First-principles data

Calculations on a neutral Ti-on-Pd antisite in TiPdNi4 (space group F-43m) (24-atom cell) with DFT (LDA) yield a near-Fermi-level density of states (DOS, window half-width ≈ 0.4 eV) of 0.980 states/eV per atom. Calculations on a (100)-oriented film of FePt8 (~8 Å slab cut parallel to the {110} planes of the cubic parent structure) with DFT-PBEsol yield a workfunction of 5.38 eV. With BEEF-vdW, we obtain for a neutral palladium self-interstitial (Pd_i) in PdTe (palladium monotelluride) (space group R3m) (cell size N_atoms = 30) a near-Fermi-level density of states (DOS, window half-width ≈ 0.4 eV) of 0.477 states/eV per atom. With HISS, we obtain for a (110)-oriented film of AuAg6Zn2 (ca. 11 Å thick, in the ordered crystal's own setting, outermost Ag sites occupied by In) a near-Fermi-level density of states (DOS, window half-width ≈ 0.2 eV) of 0.268 states/eV per atom. Calculations on ErAu2Sn (space group I4/mmm) with HSE12s yield a mean atomic volume of 21.2 Å³/atom. With DFT-r2SCAN, we obtain for tin replacing antimony (Sn_Sb) in Ti2PSb (space group P6_3/mmc) (1 of 8 replaced) a ΔE_sub of 0.84 eV. Calculations on TiAuAl (space group I4mm) with AM05 yield a calculated VBM–CBM gap of 0.00 eV. With DFT (LDA), we obtain for Ga4GeSb2Te (100) (space group I-42m) (film thickness 12.1 Å) an electron affinity (EA) of 4.01 eV. With MEAM (force field), we obtain for MnFe2Co (110) (space group Pmm2) (film thickness 10.2 Å) a surface energy σ of 2.07 J/m^2. Calculations on a substitutional tungsten impurity (W_Co) in fcc cobalt (1 of 27 replaced) with r²SCAN+rVV10 yield a near-Fermi-level density of states (DOS, window half-width ≈ 0.4 eV) of 0.783 states/eV per atom, a DOS spin polarization near EF of -59.63 % and a largest on-site spin moment of 1.963 μ_B. With r²SCAN+SOC, we obtain for Ag2PdSn (space group P-6m2) a near-Fermi-level density of states (DOS, window half-width ≈ 0.2 eV) of 0.456 states/eV per atom and a Fermi velocity averaged over the Fermi surface of 7.235 10⁵ m/s. Calculations on zinc replacing arsenic (Zn_As) (site 2 of 3) in La2AgCu3As4 (space group C222) (1 of 12 replaced) with DFT-PBEsol yield a ΔE_sub of 0.34 eV.